We ran DFT-PBEsol on Cd1 Mg1 S3 Se1 Zn2 (space group Cm) and found that its hole effective mass (harmonic mean over directions) is 0.452 m_0 and its ΔE_mix vs. R3m MgCdZn2S4 and R3m MgCdZn2Se4 is 20.35 meV atom⁻¹. When the (110) surface plane of As2 Ba1 Se6 Te2 (space group P-1) (4.3 Å film) is calculated with DFT-PBEsol, the E_surf is 0.2 J m-2. We ran DFT-r2SCAN on the (001) surface of WMo4Ge10 (space group Fmmm) (11.7 Å film) and found that its E_surf is 1.8 J m-2. We ran DFT-r2SCAN on SrTe2 (space group Pnma) and found that its a-axis lattice constant is 8.100 Å, its unit-cell parameter b is 4.445 Å and its c-axis length is 11.23 Å. When Bi substituting for Sn (site 1 of 2) in Pd12CuSn3 (space group P4/mmm) (1 in 6) is calculated with DFT-r2SCAN, the a-axis lattice constant is 4.003 Å, the c-axis length is 15.69 Å, the average distance from the impurity site to the 12 nearest atoms is 2.865 Å and the per-atom volume change ΔV/V_0 is 0.923 %. When Ba2 Cu1 O8 Pd5 (space group P-4m2) is calculated with MACE-MPA-0 (machine-learned potential), the mean atomic volume is 14 Å³ per atom. When Ir1 K1 Se2 (space group R-3m) is calculated with DFT-r2SCAN, the heat of formation is -0.8 eV atom⁻¹. We ran r2SCAN+SOC on As1 B4 P1 Sb2 (space group R3m) (remark: doubtful: it includes the strain energy of another functional's geometry) and found that its heat of formation is 0.1 eV atom⁻¹. When the (010) surface plane of B1 Pt2 (space group Fddd) (8.6 Å film) is calculated with DFT-HSE06 (remark: doubtful: it includes the strain energy of another functional's geometry), the E_surf is 1.5 J m-2. When Fe2Sb3 (space group R-3c) is calculated with AM05, the magnetic moment per atom is 0.2 μB per atom. We ran DFT-HSE06 on Se substituting for In in Bi2Te3-type In2Te3 (space group R-3m) (1 in 14) (remark: doubtful: it includes the strain energy of another functional's geometry) and found that its substitution energy E_sub is 1.2 eV. When neutral V_Se in ordered PbSe0.5Te0.5 (space group Pmm2) (32-atom cell, from the pure elements) is calculated with DFT-r2SCAN, the E_f is 2.4 eV. When the (11-20) surface plane of Au1 Bi2 Te1 (space group R-3m) (6.3 Å film) is calculated with DFT-PBEsol, the E_surf is 0.5 J m-2. We ran DFT-r2SCAN on Mg2 Rh2 Sr1 (space group P4/mbm) and found that its density of states within about 0.4 eV of the Fermi energy is 0.449 states/eV per atom. When Pd_Pt (10-fold site) in Fe2P-type Pt2Ge (space group P-62m) (16.7% Pd) is calculated with DFT-PBEsol, the a-axis lattice constant is 6.751 Å, the c-axis length is 3.461 Å, the average distance from the impurity site to the 10 nearest atoms is 2.710 Å and the per-atom volume change ΔV/V_0 is -0.784 %. When the (110) surface plane of Bi2 O6 Se1 (space group Ccce) (10.7 Å film) is calculated with rVV10 (remark: doubtful: it includes the strain energy of another functional's geometry), the E_surf is 0.6 J m-2.